Calculations on the reaction O-AlMe(OiPr)* + H2O → O-Al(OH)(OiPr)* + CH4 (co-reactant's ligand exchange; following O-H* + AlMe2(OiPr) → O-AlMe(OiPr)* + CH4; the grafted Al is bonded to two O and one OH of the surface) on hydroxylated monoclinic HfO2(001), with 7.6 bridging OH per nm² (lateral cell size 1.06 nm²) with r²SCAN+rVV10 yield a d_Al–O (newly formed bond, final state) of 1.73 Å and a d_H–O (newly formed bond, final state) of 0.96 Å.